YNiB4 (I4/mmm): calculated and measured properties

Lattice constant c. Calculations give 8.508 Å with r2SCAN meta-GGA and 8.517 Å with DFT (PBE). In the lab it is 8.526 Å (298 K).

Lattice constant a. Calculations give 7.53 Å with DFT (PBE) and 7.511 Å with r2SCAN meta-GGA. Measurements give 7.535 Å (298 K).